Simulation summary

Crystal, Functional, "Al–I distance in the transition state, breaking bond [Å]", "ν_imag of the transition state (magnitude, slab frozen) [cm⁻¹]", net atomic Bader charges summed over the adsorbate in the transition state [e], "ZPE correction to Ea,fwd [eV]"
Al(CH₃O)I* → Al(CH₃O)* + I* over the clean Al-terminated D023-ZrAl₃(110) surface, rev-vdW-DF2, 3.48, 44, -1.17, -0.02
dissociation of adsorbed AlI₄ into AlI₃* and I* on Al-terminated Al₃Ti(110), rev-vdW-DF2, 2.74, 61, -1.00, -0.02